First-principles data

## monoclinic RuCo2Ni2Al5 (#8)
DFT (PBEsol) results
remark: doubtful: it relaxed to a cell whose proportions differ from the given one's by over 8%; without LO-TO splitting
highest zone-center phonon: 364 cm⁻¹